First-principles data

tetragonal CdCu2GeSe4, -0.75% biaxial strain parallel to (110) by PBEsol → strain energy 0.921 meV/atom, mean in-plane stress (negative in compression) -0.819 GPa
ordered Zr0.125Ti0.875N (C2/m, #12), +1% biaxial strain parallel to (001) by PET-OMat-S (machine-learned potential) → strain energy 2.805 meV/atom, mean in-plane stress (negative in compression) 4.509 GPa
CuIn2O6Sn (P-6m2, #187), -0.5% biaxial strain parallel to (0001) by CHGNet 0.3.0 (machine-learned potential) → strain energy 0.475 meV/atom, mean in-plane stress (negative in compression) -1.191 GPa
Al7As6P (Imm2, #44), -0.5% biaxial strain parallel to (001) by PBE → strain energy 0.403 meV/atom, mean in-plane stress (negative in compression) -0.555 GPa
CrMo3S4Se4 (P3m1, #156), uniaxial strain ∥ [11-20]: +0.8% by GFN1-xTB (tight binding) (remark: doubtful: it relaxed to a cell whose proportions differ from the given one's by over 8%) → strain energy 0.387 meV/atom, uniaxial stress (tension positive) 0.876 GPa
GaInO3 (R-3, #148), uniaxial strain ∥ [11-20]: -1.5% by PBE → strain energy 1.695 meV/atom, uniaxial stress (tension positive) -2.956 GPa
ordered Sn0.5Ge0.5O2 (Cmmm, #65), uniaxial strain ∥ [010]: -1.5% by PET-MAD-S 1.6 (machine-learned potential) → strain energy 3.425 meV/atom, uniaxial stress (tension positive) -6.938 GPa
CaCdPtSn (Amm2, #38), +1.5% biaxial strain parallel to (010) by MACE-MPA-0 (machine-learned potential) → strain energy 2.209 meV/atom, mean in-plane stress (negative in compression) 1.001 GPa